crystal; space group; system; functional; result
monoclinic Cu₉O₁₀; C2/m, no. 12; (100) surface plane; r²SCAN+U+rVV10; surface energy per unit area 0.4 J/m^2
hexagonal CdGa₁₆Y₇; P6/mmm, no. 191; -; r²SCAN; "theoretical density 6.15 g/cm3; energy relative to competing phases 46 meV per atom; energy of cohesion 3.77 eV/atom; DOS at E_F 0.30 per eV per atom"